DFT results

| formula | system | functional | remark | result |
|---|---|---|---|---|
| α-quartz silicon dioxide | complex of a fluorine atom occupying an oxygen lattice site and an arsenic atom occupying a silicon lattice site, charge +1, spin 1/2, about C1 symmetry, nucleus: O with 2 Si at 1.64 Å, 2.59 Å from the atom with the most spin | HSE06 | this charge is never the stable one; the sign means little, as η is near 1 | e²qQ/h for ¹⁷O -4.68 MHz; asymmetry parameter of the electric-field-gradient (EFG) tensor 0.91 |
| monoclinic hafnium dioxide | cobalt atom occupying a hafnium lattice site, charge -2, spin 3/2, about C1 symmetry, nucleus: O with 3 Hf at 2.09 to 2.20 Å and 1 Co at 2.27 Å, 2.27 Å from the atom with the most spin | r²SCAN on HSE06 geometries | - | e²qQ/h for ¹⁷O 0.40 MHz; site spin magnetisation (Voronoi-cell integration) 0.036 electrons |